Calculated properties

With r²SCAN+U, we obtain for CoVO(PO4) in No. 15 a current spin polarization along the optimal direction of 0.0 %, a maximum altermagnetic splitting ΔE_max of 0.00 eV, an average AM spin splitting of 0.000 eV and an altermagnetic (AM) stabilisation energy ΔE = min(E_non-AM) − min(E_AM) of -15.9 meV per magnetic atom.

Calculations on ZnHfTeO6 in No. 149 with DD-r²SCANH with spin-orbit coupling yield a DD-r²SCANH direct–fundamental gap difference E_g,dir − E_g of 0.40 eV.

With an independent-particle absorption spectrum (r²SCAN, shifted to HSE06's gap), we obtain for NaSi2BO6 in C2 (gap: HSE06, wavelength: 589, thickness: 500) a computed optical absorption edge minus bandgap of 1.31 eV, a polarization-dependent absorption edge shift of 0.35 eV, a linear absorption coefficient at a wavelength of 589 nm of 0.00 per μm, a photovoltaic efficiency limit for an absorber thickness of 500 nm of 0.0 %, a n(589 nm) of 1.53 and a birefringence (λ = 589 nm) of 0.008.

With PBE, we obtain for CaAlH5 in C2/c a computed E_g^dir of 3.23 eV.

With r²SCAN, we obtain for L12 MgPt3 a computed E_gap of 0.00 eV.

Calculations on TiGa2 in Cmcm with r²SCAN yield a theoretical density of 6.54 g/cm^3, a cohesive energy per atom of 3.84 eV per atom and a DOS(E_F) of 0.604 per eV per atom.

Calculations on rock salt barium selenide with HSE06 yield a computed E_g^dir of 3.07 eV. In experiments on BaSe (Fm-3m), the smallest direct gap is 3.66 eV (NaCl type, single crystal, 2 K, direct gap at X point).

With r²SCAN+U, we obtain for NaLi3Cr3F12 in Pnnn a ΔE_f of -3.00 eV per atom.